Within r2SCANh, Hf6Ga12ScLa6Ca6SbO48 (No. 148) is found to have a calculated least direct gap of 2.85 eV, a density of 6.21 g/cm³ and an energy above competing phases of -8 meV/atom.

Within r2SCAN, SnSc2O4 (No. 62) is found to have a calculated least direct gap of 2.67 eV.

Pt4Ge3As2Te3 (No. 146) was studied in HSE06, where its calculated least direct gap equals 0.97 eV.

Within HSE06, Bi2Y5O6F9 (No. 39) is found to have a calculated least direct gap of 4.82 eV.

Within HSE06, Bi2O2ICl (No. 129) is found to have a calculated least direct gap of 2.83 eV.

Within HSE06, MgTeBr (No. 10) is found to have a calculated least direct gap of 1.23 eV and a calculated band gap with spin-orbit coupling of 1.04 eV.

Within HSE06, ordered Ge0.5Si0.5C (No. 115) is found to have a calculated least direct gap of 2.64 eV and a calculated band gap with spin-orbit coupling of 2.27 eV.

GaSO3Cl2F (P-1) was studied in r2SCAN0, where its calculated least direct gap equals 7.40 eV, its density equals 2.36 g/cm³ and its energy above competing phases equals 19 meV/atom.